Calculated properties

| Compound | Case | Theory | Remark | Result |
|---|---|---|---|---|
| surface reaction BH3* + Br* ⟶ BH2* + HBr* on the Mo(111) slab | - | optB88-vdW//rev-vdW-DF2 | the same calculation in rev-vdW-DF2 missed its lab check; only an estimate, as no saddle converged | Ea relative to separately adsorbed reactants 2.39 eV |
| reaction Ru(CH2CHCHCH2)(PhEt)* + O* → Ru(CH2CHCHCH2)* + cyclo[C(CH2CH3)CH(O)CHCHCHCH]* on Ru(10-11) | PhEt: ethylbenzene | optB88-vdW//rev-vdW-DF2 | the same calculation in rev-vdW-DF2 missed its lab check; a lower path, on which other bonds change too, may exist; further bonds break past the saddle | Ea relative to separately adsorbed reactants 3.42 eV |
| fluorine-assisted abstraction HCOOH* + F* → HCOO* + HF* on Ir(111) precovered with 11.6 F per nm² | 1.03 nm² cell | rev-vdW-DF2 | this method missed its lab check on clean surfaces' barriers; only an estimate, as no saddle converged | Ea relative to separately adsorbed reactants 0.59 eV; difference in gas-referenced transition-state energy between the covered and clean surfaces (covered − clean) -0.09 eV |
| step in which adsorbed TiF4 and adsorbed AlCl2 react to give adsorbed AlCl2F and adsorbed TiF3 on Al-terminated Al3Ti(110) | - | r²SCAN+rVV10//rev-vdW-DF2 | the same calculation in rev-vdW-DF2 missed its lab check | Ea relative to separately adsorbed reactants 0.62 eV |
| surface reaction CHC(CF3)O* + O* ⟶ CC(CF3)O* + OH* on the Rh(111) slab | - | RPBE//rev-vdW-DF2 | - | Ea relative to separately adsorbed reactants 1.46 eV |
| the reaction TiCpCl3* + AlH3* → TiCpCl2* + AlH3Cl* on Al-terminated γ-TiAl(110) | - | RPBE//rev-vdW-DF2 | may include the slab's own magnetism; the path may rise further; only an estimate, as no saddle converged; further bonds break past the saddle | Ea relative to separately adsorbed reactants 0.40 eV |
| the reaction MoI2* + H* → MoI* + HI* on Si-terminated hexagonal MoSi2(10-11) | - | r²SCAN+rVV10//rev-vdW-DF2 | the same calculation in rev-vdW-DF2 missed its lab check; the saddle is only one stage's, and another may be higher; DFT didn't follow the whole path | Ea relative to separately adsorbed reactants 1.72 eV |